Simulation summary

| crystal | symmetry | system | method | remark | result |
|---|---|---|---|---|---|
| barium nickel trioxide | P6_3mc | Ru substituting for Ni, 1 of 6 replaced | PBEsol | - | lattice constant a 5.609 Å; lattice constant c 4.846 Å; mean distance from the doped site to its 6 nearest neighbours 1.966 Å; change in volume per atom 1.695 % |
| TiSiSb | P4/nmm | (100) surface plane, 9.0 Å slab | HSE06 | - | theoretical band gap 0.0 eV |
| SrSO2 | Aea2 | - | LDA | - | hole mass (harmonic mean over directions) 1.690 m_e; shear modulus (Hill average) 13.03 GPa; Young's modulus (Hill average) 36.81 GPa; highest zone-centre vibration of the computed cell 788.7 cm⁻¹; Poisson's ratio (Hill average) 0.412; longitudinal speed of sound in a polycrystal 4.617 km/s |
| Ag4Zn | C2/m | - | r2SCAN+SOC | doubtful: it includes the strain energy of another functional's geometry | formation energy 0.0 eV/atom |
| Au3Ge2 | P-1 | - | BEEF-vdW | - | density of states within about 0.2 eV of the Fermi level 0.341 states/eV per atom |
| Al5Sb3Se3 | Pmm2 | Si substituting for Al (next to 3 Sb and 1 Se), 3.33% Si-doped | PBEsol | - | theoretical widest gap near the Fermi level 0.682 eV; theoretical gap between filled and empty levels 0.000 eV |
| Sr3Pd8Au | C2/m | - | r2SCAN | - | density of states within about 0.4 eV of the Fermi level 0.594 states/eV per atom |
| VWAsP | Pmn21 | (100) surface, 9.8 Å film | PBEsol | - | density of states within about 0.2 eV of the Fermi level 0.684 states/eV per atom |